DFT results

orthorhombic VGaB (Cmcm, orthorhombic) / DFT (r2SCAN) / shear modulus 110 GPa / modulus of elasticity 276 GPa
LiIn9SnSe4S12 (Pmm2) / r2SCAN+rVV10 / shear modulus 18 GPa / modulus of elasticity 49 GPa
orthorhombic Zr₂AlSi₃ (Amm2, orthorhombic) / DFT (r2SCAN) / shear modulus 95 GPa / modulus of elasticity 227 GPa
orthorhombic ZrTc₄Ge₂ (Cmmm, orthorhombic) / DFT (r2SCAN) / shear modulus 91 GPa / modulus of elasticity 236 GPa
hexagonal Li₃Ca₂Rh₉As₇ (P6̄, hexagonal) / r2SCAN+rVV10 / shear modulus 50 GPa / modulus of elasticity 133 GPa
MnScVO4 (P4122) / DFT (r2SCAN) / shear modulus 64 GPa / modulus of elasticity 169 GPa
tetragonal KTi₄GeO₂Te₂ (P4mm, tetragonal) / DFT (r2SCAN) / shear modulus 34 GPa / modulus of elasticity 84 GPa
orthorhombic HgSn₇S₈ (Pmc2₁, orthorhombic) / r2SCAN+rVV10 / shear modulus 17 GPa / modulus of elasticity 43 GPa
InGa2Al3As6 (C222) / DFT (r2SCAN) / shear modulus 42 GPa / modulus of elasticity 106 GPa
Fe15O16 (P-1) / r2SCAN+U+rVV10 / shear modulus 56 GPa / modulus of elasticity 149 GPa
TlZn8Co15S32 (R-3m) / DFT (r2SCAN) / shear modulus 59 GPa / modulus of elasticity 150 GPa
orthorhombic HfSb₂ (Cmcm, orthorhombic) / r2SCAN+rVV10 / shear modulus 34 GPa / modulus of elasticity 87 GPa
PbPtF6 (R-3) / r2SCAN+rVV10 / shear modulus 31 GPa / modulus of elasticity 79 GPa
rhombohedral MgZnSi₂O₆ (R3, rhombohedral) / DFT (r2SCAN) / shear modulus 154 GPa / modulus of elasticity 384 GPa
orthorhombic Rb₂Co₃Ga₁₃ (Pmma, orthorhombic) / DFT (r2SCAN) / shear modulus 34 GPa / modulus of elasticity 85 GPa
orthorhombic Sc₃InO₂ (Pmmn, orthorhombic) / DFT (r2SCAN) / shear modulus 31 GPa / modulus of elasticity 82 GPa